YNi$_{3}$Si$_{3}$ (I4/mmm, no. 139) | rMS-RPBEl | density of states within about 0.4 eV of the Fermi energy: 0.360 states/eV per atom